Calculated properties

Formula, Symmetry, System, Functional, Remark, Energy of substitution [eV]
CuCd2GaTe4, I-42m, "Zn substituting for Cd, 1 in 8", r2SCAN+SOC, doubtful: it includes the strain energy of another functional's geometry, -0.02
cubic sodium mercury lead antimonide NaHgPbSb, F-43m, "tin substitutional on antimony, 1 in 8", r2SCAN+rVV10, doubtful, 0.50
orthorhombic barium copper oxide Ba2CuO3, Immm, "niobium substitutional on copper, 1 in 5", DFT-PBEsol, -, -3.19
tetragonal nickel gallium oxide Ni2GaO4, I4_1/amd, "platinum substitutional on nickel, 1 in 8", DFT (r2SCAN), -, 1.12
tetragonal scandium iron carbide ScFeC2, P4/nmm, "molybdenum substitutional on iron, 1 in 8", hybrid DFT (HSE06), doubtful: it includes the strain energy of another functional's geometry, 0.69
Ba2CoAgN, P4/mmm, "B substituting for N, 1 in 6", hybrid DFT (HSE06), -, 2.47
trigonal Pt2NiCuAl6 intermetallic, P3m1, "zinc substitutional on aluminum (next to 3 Cu and 3 Pt), 1 in 24", optB88-vdW, doubtful: it includes the strain energy of another functional's geometry, 0.47
orthorhombic ordered Ge1.5Si1.5C2, Imm2, "gallium substitutional on germanium (site 1 of 3), 1 in 15", r2SCAN+rVV10+SOC, doubtful: it includes the strain energy of another functional's geometry, -1.09